Simulation summary

r2SCAN+U predicts that Sr3CaCoO6 (space group R-3c, rhombohedral) has a nearest neighbours (Co–O) of 1.94 Å, a nearest neighbours (Ca–O) of 2.30 Å and a nearest neighbours (Sr–O) of 2.56 Å.
r2SCAN+rVV10 predicts that C23H16 (space group P21, monoclinic) has a nearest neighbours (C–H) of 1.08 Å and a nearest neighbours (C–C) of 1.37 Å.
r2SCAN predicts that Y2Ni3Ir (space group R-3m, rhombohedral) has a nearest neighbours (Ni–Ni) of 2.52 Å, a nearest neighbours (Ni–Ir) of 2.59 Å and a nearest neighbours (Y–Ir) of 2.97 Å.
r2SCAN predicts that CaLa6Y5 (space group C2/m, monoclinic) has a nearest neighbours (Y–Y) of 3.62 Å, a nearest neighbours (La–Y) of 3.66 Å and a nearest neighbours (Ca–La) of 3.72 Å.
r2SCAN+rVV10 predicts that BaSrGeSe4 (space group P21/m, monoclinic) has a nearest neighbours (Ge–Se) of 2.34 Å, a nearest neighbours (Sr–Se) of 3.13 Å and a nearest neighbours (Ba–Se) of 3.26 Å.
r2SCAN gives Ni3RhIr2 (space group Fddd, orthorhombic) a nearest neighbours (Ni–Ir) of 2.54 Å and a nearest neighbours (Ni–Rh) of 2.57 Å.
r2SCAN gives NaCuSe2 (space group Pnnm) a nearest neighbours (Cu–Se) of 2.34 Å and a nearest neighbours (Na–Se) of 2.97 Å.
r2SCAN predicts that SrLaN4 (space group C2, monoclinic) has a nearest neighbours (N–N) of 1.26 Å, a nearest neighbours (La–N) of 2.40 Å and a nearest neighbours (Sr–N) of 2.46 Å.
r2SCAN predicts that Ba7Sr8 (space group P42/mnm, tetragonal) has a nearest neighbours (Sr–Sr) of 4.00 Å, a nearest neighbours (Ba–Ba) of 4.14 Å and a nearest neighbours (Ba–Sr) of 4.19 Å.
r2SCAN predicts that Ti2Zn5Ge (space group Pbam) has a nearest neighbours (Ti–Ge) of 2.62 Å and a nearest neighbours (Zn–Zn) of 2.63 Å.
r2SCAN predicts that Ir5B4 (space group P63/mmc, hexagonal) has a nearest neighbours (B–B) of 2.10 Å and a nearest neighbours (Ir–B) of 2.10 Å.
r2SCAN predicts that Y2CoGa10 (space group I4/mmm, tetragonal) has a nearest neighbours (Ga–Ga) of 2.40 Å, a nearest neighbours (Co–Ga) of 2.45 Å and a nearest neighbours (Y–Ga) of 3.05 Å.
r2SCAN gives GdRh5 (space group P6/mmm, hexagonal) a nearest neighbours (Rh–Rh) of 2.60 Å and a nearest neighbours (Gd–Rh) of 3.00 Å.
r2SCAN+U gives RaNiCm2O5 (space group Immm, orthorhombic) a nearest neighbours (Ni–O) of 1.93 Å, a nearest neighbours (Cm–O) of 2.34 Å and a nearest neighbours (Ra–O) of 2.98 Å.
r2SCAN gives NiCr11S16 (space group P-1, triclinic) a nearest neighbours (Cr–S) of 2.35 Å and a nearest neighbours (Ni–S) of 2.41 Å.
r2SCAN gives CaAl2Si2O8 (CAS2) (space group P-1, triclinic) a nearest neighbours (Si–O) of 1.59 Å, a nearest neighbours (Al–O) of 1.71 Å and a nearest neighbours (Ca–O) of 2.30 Å.
r2SCAN+rVV10 predicts that C12H12F12 (space group P-1, triclinic) has a nearest neighbours (C–H) of 1.09 Å and a nearest neighbours (C–F) of 1.33 Å.
r2SCAN+rVV10 gives Cu2ScSb2O4Se2 (space group I4/mmm) a nearest neighbours (Sb–O) of 2.14 Å, a nearest neighbours (Sc–O) of 2.25 Å and a nearest neighbours (Cu–Se) of 2.43 Å.
r2SCAN predicts that Mg2InSn2 (space group Cmmm, orthorhombic) has a nearest neighbours (Mg–In) of 3.05 Å and a nearest neighbours (Mg–Sn) of 3.10 Å.
r2SCAN predicts that Pb7Br2F12 (space group P-6) has a nearest neighbours (Pb–F) of 2.41 Å and a nearest neighbours (Pb–Br) of 3.24 Å.
r2SCAN+rVV10 predicts that C15H22N2 (space group P21) has a nearest neighbours (C–H) of 1.08 Å, a nearest neighbours (C–N) of 1.16 Å and a nearest neighbours (C–C) of 1.38 Å.
r2SCAN+rVV10 predicts that La3SnTe2 (space group Immm, orthorhombic) has a nearest neighbours (La–Sn) of 3.21 Å and a nearest neighbours (La–Te) of 3.25 Å.
r2SCAN predicts that Bi2RhS4 (space group C2/m) has a nearest neighbours (Rh–S) of 2.35 Å and a nearest neighbours (Bi–S) of 2.66 Å.
r2SCAN predicts that YZrCo (space group P21/m, monoclinic) has a nearest neighbours (Zr–Co) of 2.53 Å and a nearest neighbours (Y–Co) of 2.84 Å.